Simulation summary

ZnAsInS4 [Imma, #74] by r²SCAN (remark: doubtful) => reciprocal of the direction-averaged inverse hole effective mass 0.746 mₑ
Cs2Rb2NaAg3S4 [Fmm2, #42] by MVS => reciprocal of the direction-averaged inverse hole effective mass 1.093 mₑ
Sb2OSe2 [Cmc21, #36] by LDA (remark: doubtful: the gap is so narrow that the bands may be inverted) => reciprocal of the direction-averaged inverse hole effective mass 0.485 mₑ
RbCdYBr3Cl3 [P1, #1] by r2SCAN-L (remark: doubtful) => reciprocal of the direction-averaged inverse hole effective mass 2.740 mₑ
Ba2ZrPtO6 [Fm-3m, #225] by TASK (remark: doubtful) => reciprocal of the direction-averaged inverse hole effective mass 1.966 mₑ
Y2ScInN4 [Pmm2] by r²SCAN => reciprocal of the direction-averaged inverse hole effective mass 0.418 mₑ
Ca2GeO4 [Fddd, #70] by WC => reciprocal of the direction-averaged inverse hole effective mass 1.562 mₑ
Cs2NaRhCl6 [P-3m1, #164] by r2SCAN+D3(BJ)+SOC (remark: doubtful) => reciprocal of the direction-averaged inverse hole effective mass 4.968 mₑ
Na2CdI4 [I-42m, #121] by r²SCAN => reciprocal of the direction-averaged inverse hole effective mass 1.292 mₑ
Li2TlGaTe4 [I-4, #82] by r2SCAN+D4 => reciprocal of the direction-averaged inverse hole effective mass 0.409 mₑ
Pb4HgZnTe6 [P3m1, #156] by TASK => reciprocal of the direction-averaged inverse hole effective mass 0.583 mₑ
Ca4Mg2Sb3As [Cm] by mBEEF => reciprocal of the direction-averaged inverse hole effective mass 0.407 mₑ
Sc2GaAlN4 [C2/m, #12] by r²SCAN => reciprocal of the direction-averaged inverse hole effective mass 0.601 mₑ
Ga2AlB2N5 [R3m, #160] by vdW-DF-cx => reciprocal of the direction-averaged inverse hole effective mass 0.752 mₑ
ScInW2O8 [P-3m1, #164] by r²SCAN (remark: doubtful) => reciprocal of the direction-averaged inverse hole effective mass 3.985 mₑ
Al3AsSb2 [I-4m2] by optB86b-vdW => reciprocal of the direction-averaged inverse hole effective mass 0.183 mₑ, Hill-averaged shear modulus GH 31.20 GPa, aggregate Young's modulus Y (VRH) 79.08 GPa, elastic constant C11 104.6 GPa, elastic constant C12 23.48 GPa
NaK2AgO2 [I4/mmm, #139] by v2-sregTM => reciprocal of the direction-averaged inverse hole effective mass 2.228 mₑ
GaAl4P5 [I-4m2, #119] by TASK => reciprocal of the direction-averaged inverse hole effective mass 0.367 mₑ
NbOCl2Br [C2/m, #12] by r2SCAN-L (remark: doubtful) => reciprocal of the direction-averaged inverse hole effective mass 3.534 mₑ
Ag2ScInS4 [I-4] by r2SCAN+rVV10 => reciprocal of the direction-averaged inverse hole effective mass 2.041 mₑ
BaCaY4O8 [F-43m, #216] by BEEF-vdW => reciprocal of the direction-averaged inverse hole effective mass 1.862 mₑ, Hill-averaged shear modulus GH 38.29 GPa, aggregate Young's modulus Y (VRH) 102.2 GPa, highest Γ-point phonon frequency of the simulation cell 560.0 cm-1, enthalpy of mixing ΔH_mix from the Fd-3m end members BaY2O4 and CaY2O4 9.719 meV per atom, Poisson's ratio (Voigt–Reuss–Hill average) 0.335
BeCdHgS3 [P3m1] by rMGGAC => reciprocal of the direction-averaged inverse hole effective mass 0.543 mₑ
KBeP [P-6m2, #187] by r²SCAN (remark: doubtful) => reciprocal of the direction-averaged inverse hole effective mass 0.445 mₑ
KNa4I5 [R-3m, #166] by r²SCAN => reciprocal of the direction-averaged inverse hole effective mass 0.976 mₑ
Sr4Se3Te [I4/mmm] by GLLB-SC => reciprocal of the direction-averaged inverse hole effective mass 0.511 mₑ
Ca2AgInTe4 [I-42m] by r²SCAN (remark: doubtful) => reciprocal of the direction-averaged inverse hole effective mass 1.895 mₑ
CaAlInO4 [P21/m, #11] by HSE06 (remark: doubtful) => reciprocal of the direction-averaged inverse hole effective mass 1.879 mₑ
BeGaAlSe4 [I-4, #82] by PBEsol => reciprocal of the direction-averaged inverse hole effective mass 0.359 mₑ, Hill-averaged shear modulus GH 31.22 GPa, aggregate Young's modulus Y (VRH) 77.64 GPa, elastic constant C11 75.60 GPa, elastic constant C12 36.25 GPa
Bi2OSe2 [C2/m, #12] by HLE16 (remark: doubtful) => reciprocal of the direction-averaged inverse hole effective mass 2.066 mₑ
Y2O2IBr [C2/m] by HSE06+D3(BJ) => reciprocal of the direction-averaged inverse hole effective mass 0.711 mₑ, enthalpy of mixing ΔH_mix from the R-3m end members YOBr and YOI -1.700 meV per atom
Li3AgBr2 [I4/mmm, #139] by r²SCAN => reciprocal of the direction-averaged inverse hole effective mass 0.065 mₑ
KGaH2 [Cmcm, #63] by PBEsol (remark: doubtful) => reciprocal of the direction-averaged inverse hole effective mass 0.291 mₑ